Formula & System & Method & Remark & Result \\
\hline
2H-WS$_{2}$ (P63/mmc) with a substitutional As_S density of 3.7×10²⁰ cm⁻³ (1% of the S sublattice) & bulk layered crystal, periodic array of neutral dopants, at the undoped r2SCAN+rVV10 lattice & r2SCAN+rVV10 & not checked against measurements & mean normal strain (ε$_{xx}$ + ε$_{yy}$ + ε$_{zz}$)/3 on freeing the cell -0.049 %; Δc/c upon cell relaxation -0.380 %; eigenstrain perpendicular to the c axis 0.116 %; solute lattice expansion coefficient (linear strain per solute number density) -1.34 Å^3; computed strain-only band gap change ΔE$_{g}$ on doping -0.021 eV \\
SiGe (F-43m) at a substitutional P doping level of 7.3×10²⁰ cm⁻³ (Ge-site dopant fraction x = 3.12%) & ordered alloy, periodic array of neutral dopants, at the undoped r2SCAN lattice & DFT (r2SCAN) & not checked against measurements & mean normal strain (ε$_{xx}$ + ε$_{yy}$ + ε$_{zz}$)/3 on freeing the cell -0.183 %; solute lattice expansion coefficient (linear strain per solute number density) -2.49 Å^3; computed strain-only band gap change ΔE$_{g}$ on doping -0.008 eV \\
Ge (Fd-3m) with Pb on 1.56% of the Ge sites (6.8×10²⁰ cm⁻³) & periodic array of neutral dopants, at the undoped r2SCAN lattice & DFT (r2SCAN) & - & mean normal strain (ε$_{xx}$ + ε$_{yy}$ + ε$_{zz}$)/3 on freeing the cell 0.348 %; solute lattice expansion coefficient (linear strain per solute number density) 5.09 Å^3 \\
F-43m 3C-SiC with Ge impurities filling 3.7% of the C sites (N_Ge = 1.8×10²¹ cm⁻³) & periodic array of neutral dopants, at the undoped r2SCAN lattice & DFT (r2SCAN) & not checked against measurements & mean normal strain (ε$_{xx}$ + ε$_{yy}$ + ε$_{zz}$)/3 on freeing the cell 1.037 %; solute lattice expansion coefficient (linear strain per solute number density) 5.79 Å^3; computed strain-only band gap change ΔE$_{g}$ on doping 0.020 eV \\